## Se vacancy in free-standing monolayer 2H-WSe2 under 4% biaxial tensile strain
HSE06 results
remark: not checked against measurements
formation energy when neutral (from solid Se): 3.65 eV
formation energy when neutral (W-rich): 2.75 eV
formation energy when neutral (Se-rich): 3.65 eV

## Ru-for-S substitution in a freestanding 2H-phase WS2 monolayer
r²SCAN+rVV10 results
remark: not checked against measurements
formation energy when neutral (from hcp Ru and α-S): 4.90 eV

## O2 on S's site in free-standing monolayer 2H-MoS2
r²SCAN+rVV10 results
remark: not checked against measurements
formation energy when neutral (from O2 gas and α-S): -1.89 eV

## interstitial oxygen within the layer of free-standing single-layer 2H-MoTe2
r²SCAN+rVV10 results
remark: not checked against measurements
formation energy when neutral (from O2 gas): -0.69 eV

## Sc-for-Mo substitution in a freestanding 2H-phase MoSe2 monolayer
rev-vdW-DF2 results
remark: a lower bound, as the guest's own compounds aren't counted; not checked against measurements
formation energy when neutral (Mo-rich, with Sc from hcp Sc): 0.05 eV
formation energy when neutral (Se-rich, with Sc from hcp Sc): -1.80 eV

## B on N's site in free-standing monolayer h-BN
HSE06 results
remark: depends on the cell's size; not checked against measurements
formation energy when neutral (from α-B and N2 gas): 7.09 eV
formation energy when neutral (B-rich): 4.42 eV
formation energy when neutral (N-rich): 9.76 eV